With BEEF-vdW on rescaled rev-vdW-DF2 geometries, we obtain for substitutional P at a site 3.7 Å below the Rh(100) surface (remark: the same calculation in rev-vdW-DF2 missed its lab check on pure metals) a substitution energy (P taken from gaseous PH3 minus 3/2 H2, Rh returned to solid Rh) of -0.21 eV.
With BEEF-vdW on rescaled rev-vdW-DF2 geometries, we obtain for B in place of one Sc atom 2.6 Å below the Al/Sc-terminated Al3Sc(111) surface (B relaxes off the site) (remark: the same calculation in rev-vdW-DF2 missed its lab check on pure metals) a substitution energy (B taken from gaseous BH3 minus 3/2 H2, Sc returned to solid Sc) of 2.55 eV and a segregation energy (from the like site 4.9 Å deep, negative if this site is favored) of -0.45 eV.
With rev-vdW-DF2, we obtain for Br_Ir in IrAl(110) (Al/Ir-terminated, site depth 4.4 Å) (remark: this method missed its lab check on pure metals) a substitution energy (Br taken from gaseous HBr minus ½ H2, Ir returned to solid Ir) of 5.81 eV.
With RPBE on rescaled rev-vdW-DF2 geometries, we obtain for Mo in place of one Cu atom 1.2 Å below the Cu(110) surface (remark: the same calculation in rev-vdW-DF2 missed its lab check on pure metals) a substitution energy (Mo taken from solid Mo, Cu returned to solid Cu) of 1.80 eV and a segregation energy (from the like site 3.7 Å deep, negative if this site is favored) of 0.08 eV.
Calculations on Sb in place of one Ir atom 2.2 Å below the Ir(111) surface with BEEF-vdW on rescaled rev-vdW-DF2 geometries (remark: the same calculation in rev-vdW-DF2 missed its lab check on pure metals) yield a substitution energy (Sb taken from gaseous SbH3 minus 3/2 H2, Ir returned to solid Ir) of -0.39 eV and a segregation energy (from the like site 4.4 Å deep, negative if this site is favored) of -0.24 eV.
Calculations on one Ti atom filling a single Si vacancy in the top atomic layer of the Si-terminated (011) facet of PtSi (unit cell with b < a < c) with rev-vdW-DF2 (remark: this method missed its lab check on pure metals; magnetic, but relaxed without spin) yield a substitution energy (Ti taken from solid Ti, Si returned to solid Si) of 0.51 eV and a segregation energy (from the like site 5.1 Å deep, negative if this site is favored) of 0.24 eV.
With BEEF-vdW on rescaled rev-vdW-DF2 geometries, we obtain for one Ag solute atom at a top-plane substitutional site of the Ru(10-15) stepped surface (remark: the same calculation in rev-vdW-DF2 missed its lab check on pure metals) a substitution energy (Ag taken from solid Ag, Ru returned to solid Ru) of -0.31 eV and a segregation energy (from the like site 3.9 Å deep, negative if this site is favored) of -2.08 eV.
With r2SCAN+rVV10 on rescaled rev-vdW-DF2 geometries, we obtain for the Al-terminated Al$_3$Ti(110) surface with one Al atom at 4.0 Å depth replaced by C (relaxed C position: off-site) (remark: the same calculation in rev-vdW-DF2 missed its lab check on pure metals) a substitution energy (C taken from gaseous CH4 minus 2 H2, Al returned to solid Al) of 3.49 eV.
Calculations on Sn_W in WSi$_2$(112) (tetragonal, Si-terminated, site depth 3.1 Å) with RPBE on rescaled rev-vdW-DF2 geometries (remark: the same calculation in rev-vdW-DF2 missed its lab check on pure metals; metastable, as a structure with a displaced host atom lies lower) yield a substitution energy (Sn taken from solid α-Sn, W returned to solid W) of 3.83 eV and a segregation energy (from the like site 5.1 Å deep, negative if this site is favored) of -0.71 eV.
With rev-vdW-DF2, we obtain for In in place of one Mo atom 1.5 Å below the Si-terminated Mo3Si(110) surface (In relaxes off the site) (remark: this method missed its lab check on pure metals) a substitution energy (In taken from gaseous InH3 minus 3/2 H2, Mo returned to solid Mo) of -0.77 eV and a segregation energy (from the like site 4.1 Å deep, negative if this site is favored) of -1.53 eV.
Calculations on the W_Si defect 0.4 Å beneath the Sc-terminated (010) surface of ScSi (axes c < a < b) with RPBE on rescaled rev-vdW-DF2 geometries (remark: the same calculation in rev-vdW-DF2 missed its lab check on pure metals) yield a substitution energy (W taken from solid W, Si returned to solid Si) of 3.49 eV.
Calculations on substitutional Ga at a site 4.6 Å below the Mo(100) surface with BEEF-vdW on rescaled rev-vdW-DF2 geometries (remark: the same calculation in rev-vdW-DF2 missed its lab check on pure metals; run without spin, though it may be magnetic) yield a substitution energy (Ga taken from gaseous GaH3 minus 3/2 H2, Mo returned to solid Mo) of -1.05 eV.